formula  space group  system  functional  remark  result
amorphous Ga2O3  -  O atom (bonded to 3 Ga; 2.81 Å from the defect) (the lower in shift of 2 such) at interstitial H (charge -1; as H on metal; nearest metals Ga at 1.6 Å, Ga at 2.2 Å, Ga at 2.5 Å, Ga at 2.6 Å and Ga at 3.2 Å)  r²SCAN  not checked against measurements; a learned potential made the glass; usually not the lowest form at this charge; includes a lasting rearrangement of the glass; without the cell's charged background, about 0.2 eV higher per unit of positive charge; with the core hole its sign may differ  initial-state oxygen 1s core-electron binding energy minus its mean value in the film without defects -0.06 eV; initial-state ΔBE(O 1s) vs. the same atom without the defect -0.08 eV
H-terminated Si(100)-(2×1), one H per surface dimer atom  -  reaction pyridine → C5H5N* (in which the surface's Si-Si bond parts), surface cell area 1.18 nm²  r2SCAN+rVV10  this method missed its lab check on barriers  ETS − EIS, with the adsorbed state as initial state (IS) 0.91 eV; ETS − E(separated reactants) 0.61 eV
a-Al2O3 slab with 7.2 surface OH per nm²  -  reaction O-H* + Ru(tmm)(CO)3 → O-Ru(CO)3(tmm·H)* (Ru(tmm)(CO)3 = tricarbonyl(trimethylenemethane)ruthenium) at a full inhibitor layer of bis(dimethylamino)dimethylsilane (bound by SiMe2(NMe2)2 + H* → SiC4H12N* + C2H7N; 1.8 per nm²), less one molecule per cell,, 1.11 nm² surface unit cell, gas-phase pressure of 10 Pa  transition-state theory on rev-vdW-DF2//r2SCAN+rVV10  not checked against measurements; no saddle was found; one patch of a glass that a learned potential made; the product can fall back, so it assumes a further step that takes 1 s; the products lie above the transition state; the slab has a lower form; with estimated vibrations  log10 of the site-normalised net rate (s⁻¹) at 150 °C, parallel reactions not considered -16.4; log10 of the site-normalised net rate (s⁻¹) at 250 °C, parallel reactions not considered -16.0; log10 of the site-normalised net rate (s⁻¹) at 350 °C, parallel reactions not considered -15.7
silver orthoborate (Ag3BO3)  R32, #155  r2SCAN-optimized geometry  LAK  its Fermi surface is small, so slight doping could change this greatly; the lattice has imaginary phonons at 295 K in one or more functionals  G/A (ballistic) across (0001) 0.0450 ×10¹⁵ S/m²; G/A (ballistic) across (10-10) 0.0433 ×10¹⁵ S/m²; G/A (ballistic) across (11-20) 0.0436 ×10¹⁵ S/m²; G/A (ballistic) across (10-11) 0.0452 ×10¹⁵ S/m²
amorphous SiO2 slab terminated with OH at an areal density of 4.1 nm⁻²  -  etch step (*O)SiF3 + PF3(g) → *OPF2 + SiF4(g) (PF3 breaking the last Si-O back bond; once the site has reacted with 2 HF), at the silicon atom originally bound to fluorine at 1.56, 1.57 and 1.57 Å and to oxygen at 1.60 Å, with the 1.60 Å bond being cleaved, 1.45 nm² slab model  transition-state theory on HSE06-D3(BJ)//r2SCAN+rVV10 with a ωB97M-V cluster correction  r2SCAN+rVV10 missed its lab check on barriers; a higher saddle may lie on the way; one patch of a glass that a learned potential made; one site of one small amorphous model; the surface is metastable, as it has a lower form  log10 of the reaction rate per free site in s⁻¹ from the gas phase at 1 Torr and 25 °C -24.9; log10 of the reaction rate per free site in s⁻¹ from the gas phase at 1 Torr and 250 °C -13.9; log10 of the reaction rate per free site in s⁻¹ from the gas phase at 1 Torr and 600 °C -7.9; log₁₀ of the surface reaction rate constant k (s⁻¹) from the adsorbed state at 25 °C -18.7; log₁₀ of the surface reaction rate constant k (s⁻¹) from the adsorbed state at 250 °C -5.7; log₁₀ of the surface reaction rate constant k (s⁻¹) from the adsorbed state at 600 °C 1.1
acac-covered Mo(321)  -  1.67 nm² cell, acac: acetylacetonate  optB88-vdW//rev-vdW-DF2  not checked against measurements  mean energy of formation per adspecies at a surface density of 0.6 nm⁻², relative to CH4(g), H2O(g) and H2(g) 1.81 eV; mean energy of formation per adspecies at a surface density of 1.2 nm⁻², relative to CH4(g), H2O(g) and H2(g) 1.80 eV; mean energy of formation per adspecies at a surface density of 1.8 nm⁻², relative to CH4(g), H2O(g) and H2(g) 1.77 eV; mean energy of formation per adspecies at a surface density of 2.4 nm⁻², relative to CH4(g), H2O(g) and H2(g) 1.78 eV; mean energy of formation per adspecies at a surface density of 3.0 nm⁻², relative to CH4(g), H2O(g) and H2(g) 2.22 eV; mean energy of formation per adspecies at a surface density of 3.6 nm⁻², relative to CH4(g), H2O(g) and H2(g) 2.49 eV
Ta(N(CH3)2) adsorbed on Si-terminated TaSi2(10-12)  -  -  rev-vdW-DF2  this method missed its lab check  ΔE_form (ref. Ta(s), CH4(g), NH3(g), H2(g)) 0.88 eV
gas-phase dissociative ionization e⁻ + Ir(MeCp)(CO)2 → Ir(MeCp)(CO) + CO⁺ + 2 e⁻  -  -  B2GP-PLYP-D3(BJ)//ωB97X-D3(BJ)  not checked against measurements; a ground state's spin is unsure  thermodynamic threshold energy at 0 K 17.24 eV